Simulation summary

| crystal | symmetry | system | functional | distance from the Au atom to its nearest neighbour, As (charge +1) [Å] | displacement of the Au atom from the lattice site (charge +1) [Å] | distance from the Au atom to its nearest neighbour, As (charge -1) [Å] | displacement of the Au atom from the lattice site (charge -1) [Å] | distance from the Au atom to its nearest neighbour, As (charge -2) [Å] | displacement of the Au atom from the lattice site (charge -2) [Å] |
|---|---|---|---|---|---|---|---|---|---|
| cubic ordered In0.25Al0.75As | P-43m | gold dopant on an aluminum site (AuAl), alloy with an ordered atomic arrangement | r²SCAN | 2.52 | 0.08 | 2.54 | 0.01 | 2.53 | 0.03 |